Computed values

Compound & Symmetry & Case & Theory & Remark & Enthalpy of formation [eV/atom] & measured \\
\hline
HfZrSe6 & - & sheet & DFT-PBEsol & - & -1.05 & - \\
In$_{2}$SSe & Cm & ultrathin sheet, 1L & MACE-MPA-0 (machine-learned potential) & doubtful: it includes the strain energy of another functional's geometry & -0.53 & - \\
CsF$_{2}$N$_{2}$Re & C2/c & - & revTPSS & doubtful: it includes the strain energy of another functional's geometry & -0.93 & - \\
MnP-type WP & Pnma & - & DFT (r2SCAN) & doubtful: it includes the strain energy of another functional's geometry & -0.38 & - \\
S$_{2}$SeY$_{3}$ & Immm & - & DFT-PBE & doubtful: it includes the strain energy of another functional's geometry & -2.00 & - \\
Pt$_{3}$S$_{3}$SeTe$_{2}$ & - & ultrathin sheet & PET-OMAD-S (machine-learned potential) & - & -0.29 & - \\
Al$_{2}$InN$_{6}$Sc$_{3}$ & Cm & - & PET-OMat-S (machine-learned potential) & - & -1.23 & - \\
Al$_{2}$S$_{3}$ & R$\bar{3}$c & - & MACE-MPA-0 (machine-learned potential) & - & -1.01 & Al2S3 (P61): formation enthalpy -172.9 kcal/mol (298 K, combustion microbomb calorimetry) \\
rock-salt TaC & Fm-3m & - & DFT-PBE & - & -0.65 & formation enthalpy -144.1 kJ/mol (298 K) \\
ε-NTa & P$\bar{6}$2m & - & DFT-PBE & doubtful: it includes the strain energy of another functional's geometry & -1.37 & NTa (phase not stated): formation enthalpy -252 kJ/mol (298 K) \\
CdS$_{3}$Se$_{3}$Zn$_{5}$ & P3m1 & - & DFT (LDA) & - & -0.72 & - \\
MgCd4O5 & Cm & - & SevenNet-l3i5 (machine-learned potential) & - & -1.31 & - \\
Al$_{4}$Cu$_{5}$Ir & C2/m & - & PET-OMat-S (machine-learned potential) & - & -0.23 & - \\
Ga$_{2}$SeTe & P3m1 & - & PET-OMat-S+D3(BJ) (machine-learned potential) & - & -0.41 & - \\
Sb$_{2}$SnTe$_{4}$ & R$\bar{3}$m & ultrathin sheet, 1L & DFT (LDA) & - & -0.12 & - \\
HfO$_{8}$TiZr$_{2}$ & C222 & - & DFT (r2SCAN) & doubtful: it includes the strain energy of another functional's geometry & -3.67 & - \\
InO$_{6}$TlZr$_{2}$ & Amm2 & - & MACE-MPA-0 (machine-learned potential) & - & -2.39 & - \\
hexagonal CdTe & P6$_{3}$mc & - & DFT (LDA) & - & -0.35 & CdTe (F-43m): formation enthalpy -92.47 kJ/mol \\
hexagonal GaTe & - & ultrathin sheet, 1L & PBE+D3 & - & -0.31 & - \\
ScGaO3 & C2/m & - & DFT (r2SCAN) & doubtful: it includes the strain energy of another functional's geometry & -3.00 & - \\
BaO$_{6}$PbZr$_{2}$ & Pmm2 & - & DFT-PBEsol & doubtful: it includes the strain energy of another functional's geometry & -2.96 & - \\
AlRu$_{3}$Sc$_{2}$ & P$\bar{3}$m1 & - & LAK & doubtful: it includes the strain energy of another functional's geometry & -0.62 & - \\
InTe & P6$_{3}$/mmc & ultrathin sheet, 1L & r²SCAN+D3(BJ) & - & -0.39 & - \\
CuPSr & P6$_{3}$/mmc & - & PET-OMAD-S (machine-learned potential) & - & -0.85 & - \\